With transition-state theory on ωB97M-V//r2SCAN+rVV10 (no better than guessing on published processes), we obtain for the initial uptake of Si2H6 with no inhibitor on H-Ge(100) (2×1, singly terminated dimer atoms) relative to a-SiO2 at a surface OH coverage of 4.1 nm⁻² (P_prec = 10 Pa) (remark: r2SCAN+rVV10 missed its lab check on sticking probabilities; first steps on ideal surfaces, not a film's selectivity; one patch of a glass that a learned potential made; the slab has a lower form; this approach missed its lab check on selectivity) a base-10 logarithm of the ratio of uptake rates on H-passivated Ge versus SiO2 at 400 °C of -2.7, a base-10 logarithm of the ratio of uptake rates on H-passivated Ge versus SiO2 at 500 °C of -2.0 and a base-10 logarithm of the ratio of uptake rates on H-passivated Ge versus SiO2 at 600 °C of -1.5.